1. Rb1 S3 Sb1 in P2$_1$: r2SCAN's harmonic phonons, and in part a learned potential's expansion of a structure that it relaxed and DFT didn't zero-point correction to E$_g$ calculated with r2SCAN phonons -145 meV, E$_g$(300 K) − E$_g$(static) with r2SCAN phonons -334 meV, rate of band-gap change with temperature around 300 K, using r2SCAN lattice dynamics -0.861 meV/K